Calculated properties

When SnPd9Cr2 in P4/mmm, tetragonal is calculated with r²SCAN, the number of electrons in occupied 5p states per Sn atom is 2.4 and the DOS-weighted average of E − EF over occupied Sn 5p states is -4.38 eV.
When PtRhYCa in P4mm, tetragonal is calculated with r²SCAN, the number of electrons in occupied 4d states per Y atom is 2.1, the DOS-weighted average of E − EF over occupied Y 4d states is -2.65 eV, the number of electrons in occupied 4d states per Rh atom is 8.7, the DOS-weighted average of E − EF over occupied Rh 4d states is -1.95 eV, the number of electrons in occupied 5d states per Pt atom is 9.2 and the DOS-weighted average of E − EF over occupied Pt 5d states is -3.03 eV.
We ran r²SCAN on RhScCa3O6 in R-3c, rhombohedral and found that its number of electrons in occupied 3d states per Sc atom is 1.3, its VBM-referenced center of mass of the occupied Sc 3d partial DOS is -3.63 eV, its number of electrons in occupied 4d states per Rh atom is 7.3, its VBM-referenced center of mass of the occupied Rh 4d partial DOS is -2.72 eV, its number of electrons in occupied 2p states per O atom is 5.2 and its VBM-referenced center of mass of the occupied O 2p partial DOS is -3.36 eV.
When C16H12CuN8 in C2/c, monoclinic is calculated with r2SCAN+rVV10, the number of electrons in occupied 1s states per H atom is 0.7 and the VBM-referenced center of mass of the occupied H 1s partial DOS is -5.68 eV.
When Al8Cr3 in C2/m, monoclinic is calculated with r²SCAN, the number of electrons in occupied 3d states per Cr atom is 5.2, the DOS-weighted average of E − EF over occupied Cr 3d states is -1.93 eV, the number of electrons in occupied 3p states per Al atom is 2.2 and the DOS-weighted average of E − EF over occupied Al 3p states is -4.06 eV.
We ran r²SCAN on Pd7Li in Fm-3m, cubic and found that its number of electrons in occupied 4d states per Pd atom is 9.3 and its DOS-weighted average of E − EF over occupied Pd 4d states is -2.59 eV.
When C8H12N2O6 in P21/c, monoclinic is calculated with r2SCAN+rVV10, the number of electrons in occupied 2p states per N atom is 3.6 and the VBM-referenced center of mass of the occupied N 2p partial DOS is -4.98 eV.
We ran r²SCAN on Al4RuY2Ge2 in I4/mmm, tetragonal and found that its number of electrons in occupied 4d states per Y atom is 2.2, its DOS-weighted average of E − EF over occupied Y 4d states is -2.49 eV, its number of electrons in occupied 4d states per Ru atom is 7.8, its DOS-weighted average of E − EF over occupied Ru 4d states is -2.72 eV, its number of electrons in occupied 3p states per Al atom is 1.9 and its DOS-weighted average of E − EF over occupied Al 3p states is -3.84 eV.
We ran r2SCAN+rVV10 on Re2CdHgO8 in C2/m, monoclinic and found that its number of electrons in occupied 5d states per Hg atom is 10, its VBM-referenced center of mass of the occupied Hg 5d partial DOS is -3.80 eV, its number of electrons in occupied 4d states per Cd atom is 9.9, its VBM-referenced center of mass of the occupied Cd 4d partial DOS is -6.80 eV, its number of electrons in occupied 5d states per Re atom is 3.9 and its VBM-referenced center of mass of the occupied Re 5d partial DOS is -5.42 eV.
When ilmenite-type TiSnO3 in R-3 is calculated with r2SCAN+rVV10, the number of electrons in occupied 2p states per O atom is 4.9 and the VBM-referenced center of mass of the occupied O 2p partial DOS is -4.37 eV.
When RbAu4Ga4 in I4/m is calculated with r²SCAN, the number of electrons in occupied 4p states per Rb atom is 6.0, the DOS-weighted average of E − EF over occupied Rb 4p states is -12.11 eV, the number of electrons in occupied 5d states per Au atom is 9.6, the DOS-weighted average of E − EF over occupied Au 5d states is -5.17 eV, the number of electrons in occupied 4s states per Ga atom is 1.3 and the DOS-weighted average of E − EF over occupied Ga 4s states is -6.60 eV.
We ran r²SCAN on GaPd6Te in P4/mmm, tetragonal and found that its number of electrons in occupied 4d states per Pd atom is 9.3, its DOS-weighted average of E − EF over occupied Pd 4d states is -2.81 eV, its number of electrons in occupied 4s states per Ga atom is 1.2, its DOS-weighted average of E − EF over occupied Ga 4s states is -6.64 eV, its number of electrons in occupied 4p states per Ga atom is 1.9 and its DOS-weighted average of E − EF over occupied Ga 4p states is -4.03 eV.
We ran r²SCAN on Mn5Pd6In in P2/m and found that its number of electrons in occupied 5p states per In atom is 2.6 and its DOS-weighted average of E − EF over occupied In 5p states is -3.82 eV.
When Ti3VN in Pm-3m is calculated with r²SCAN, the number of electrons in occupied 3d states per Ti atom is 2.8, the DOS-weighted average of E − EF over occupied Ti 3d states is -1.81 eV, the number of electrons in occupied 3d states per V atom is 3.8, the DOS-weighted average of E − EF over occupied V 3d states is -1.37 eV, the number of electrons in occupied 2p states per N atom is 4.2 and the DOS-weighted average of E − EF over occupied N 2p states is -5.31 eV.
We ran r2SCAN+U on BaNiO2 in Cmcm and found that its number of electrons in occupied 5p states per Ba atom is 5.9, its VBM-referenced center of mass of the occupied Ba 5p partial DOS is -12.19 eV, its number of electrons in occupied 3d states per Ni atom is 8.4, its VBM-referenced center of mass of the occupied Ni 3d partial DOS is -2.46 eV, its number of electrons in occupied 2p states per O atom is 5.1 and its VBM-referenced center of mass of the occupied O 2p partial DOS is -3.46 eV.
We ran r²SCAN on MnSc2B6 in Pbam, orthorhombic and found that its number of electrons in occupied 3d states per Sc atom is 1.9, its DOS-weighted average of E − EF over occupied Sc 3d states is -3.42 eV, its number of electrons in occupied 3d states per Mn atom is 5.7, its DOS-weighted average of E − EF over occupied Mn 3d states is -2.83 eV, its number of electrons in occupied 2p states per B atom is 2.6 and its DOS-weighted average of E − EF over occupied B 2p states is -4.73 eV.
When VIrGa in Cmcm is calculated with r²SCAN, the number of electrons in occupied 4p states per Ga atom is 2.4 and the DOS-weighted average of E − EF over occupied Ga 4p states is -4.20 eV.
We ran r²SCAN on LaAsO4 (lanthanum arsenate) in I41/amd, tetragonal and found that its number of electrons in occupied 5d states per La atom is 1.1, its VBM-referenced center of mass of the occupied La 5d partial DOS is -2.48 eV, its number of electrons in occupied 4f states per La atom is 0.2, its VBM-referenced center of mass of the occupied La 4f partial DOS is -1.49 eV, its number of electrons in occupied 4s states per As atom is 0.5 and its VBM-referenced center of mass of the occupied As 4s partial DOS is -7.55 eV.
When Bi2YLa in R-3m, rhombohedral is calculated with r2SCAN+rVV10, the number of electrons in occupied 5d states per La atom is 2.0, the number of electrons in occupied 4f states per La atom is 0.2, the DOS-weighted average of E − EF over occupied La 4f states is -1.31 eV, the number of electrons in occupied 4d states per Y atom is 1.9, the number of electrons in occupied 6s states per Bi atom is 1.6 and the DOS-weighted average of E − EF over occupied Bi 6s states is -10.50 eV.
When Rh3V2Mg in P4/mmm, tetragonal is calculated with r²SCAN, the number of electrons in occupied 3d states per V atom is 3.7, the DOS-weighted average of E − EF over occupied V 3d states is -2.38 eV, the number of electrons in occupied 4d states per Rh atom is 8.4 and the DOS-weighted average of E − EF over occupied Rh 4d states is -3.10 eV.
We ran r²SCAN on HgAgAsS3 in Cc, monoclinic and found that its number of electrons in occupied 4p states per As atom is 2.7, its number of electrons in occupied 3p states per S atom is 4.7 and its VBM-referenced center of mass of the occupied S 3p partial DOS is -2.77 eV.
We ran r²SCAN on Ga4Sc2Sr in Immm, orthorhombic and found that its number of electrons in occupied 3d states per Sc atom is 1.6, its DOS-weighted average of E − EF over occupied Sc 3d states is -1.25 eV, its number of electrons in occupied 4s states per Ga atom is 1.2, its DOS-weighted average of E − EF over occupied Ga 4s states is -6.33 eV, its number of electrons in occupied 4p states per Ga atom is 2.6 and its DOS-weighted average of E − EF over occupied Ga 4p states is -2.02 eV.
When VMnRuGa in P4mm is calculated with r²SCAN, the number of electrons in occupied 4s states per Ga atom is 1.1, the DOS-weighted average of E − EF over occupied Ga 4s states is -7.83 eV, the number of electrons in occupied 4p states per Ga atom is 2.4 and the DOS-weighted average of E − EF over occupied Ga 4p states is -4.12 eV.
When ZrPu3Tl4S8 in R-3m, rhombohedral is calculated with r2SCAN+rVV10, the number of electrons in occupied 6s states per Tl atom is 1.9, the DOS-weighted average of E − EF over occupied Tl 6s states is -5.85 eV, the number of electrons in occupied 6p states per Tl atom is 0.9, the number of electrons in occupied 6d states per Pu atom is 2.0, the number of electrons in occupied 5f states per Pu atom is 5.4 and the DOS-weighted average of E − EF over occupied Pu 5f states is -1.00 eV.